Calculated properties

MACE-MPA-0 (machine-learned potential) predicts that Ga4 N2 P1 Sb1 (I-4) has a shear modulus (Hill average) of 31.02 GPa, a Young's modulus (Hill average) of 80.33 GPa, an elastic constant C11 of 96.33 GPa, an elastic constant C12 of 51.00 GPa, an elastic constant C13 of 52.11 GPa and an elastic constant C33 of 84.56 GPa. PET-OMat-S (machine-learned potential) gives the Y-Al-Ga-Sn compound Y4AlGaSn4 (Pmmm) ((1,1) superlattice) a shear modulus (Hill average) of 29.72 GPa, a Young's modulus (Hill average) of 76.95 GPa, a Poisson's ratio (Hill average) of 0.295, a longitudinal speed of sound in a polycrystal of 4.130 km/s, a transverse speed of sound in a polycrystal of 2.229 km/s and an elastic Debye temperature of 250.9 K. PET-OMat-S (machine-learned potential) gives Cu4 Ge1 S2 Sn1 Te4 (Pmm2) ((1,1) superlattice) a shear modulus (Hill average) of 20.17 GPa, a Young's modulus (Hill average) of 53.59 GPa, a Poisson's ratio (Hill average) of 0.328, a longitudinal speed of sound in a polycrystal of 3.761 km/s, a transverse speed of sound in a polycrystal of 1.901 km/s and an elastic Debye temperature of 216.2 K. EAM (force field) gives the Zr-Fe-Ni-Co compound Zr8FeNiCo2 (P422) ((1,1) superlattice) (remark: doubtful: it relaxed to a cell whose proportions differ from the given one's by over 8%) a shear modulus (Hill average) of 37.53 GPa, a Young's modulus (Hill average) of 102.6 GPa, a Poisson's ratio (Hill average) of 0.366, a longitudinal speed of sound in a polycrystal of 4.913 km/s, a transverse speed of sound in a polycrystal of 2.255 km/s and an elastic Debye temperature of 288.4 K.